Calculated properties

HSE06 on r²SCAN geometries gives an O atom (bonded to 1 In and 3 Zn; 2.84 Å from the defect) at interstitial H (charge -1; as a hydroxyl; nearest metals Ga at 2.4 Å, Zn at 2.5 Å, Zn at 2.6 Å, In at 2.7 Å and In at 2.8 Å) in amorphous InGaZnO4 quenched at 3 K/ps (remark: such values missed their lab check; a learned potential made the glass; metals trap two of the electrons, and in HSE06 such forms are almost never as stable as charge +1; includes a lasting rearrangement of the glass) a ¹⁷O C_Q of 1.06 MHz.
r²SCAN+rVV10 predicts that an N atom (in C6H19N3Sb; bonded to H, 2 C and Sb) of reacted Sb(NMe2)3 (turned into C6H19N3Sb (with H from the slab, on O)) on OH-terminated α-cristobalite SiO2(101) bearing 4.9 single Si–OH groups per square nanometer (areal coverage of 0.61 per square nanometer) (remark: other products may be lower) has a N–H bond length of 1.02 Å, a smallest bond length d(N–C) of 1.46 Å, a largest bond length d(N–C) of 1.48 Å, a N–Sb bond length of 2.33 Å and a z − z(top heavy atom of the adsorbate-free surface) of 1.7 Å.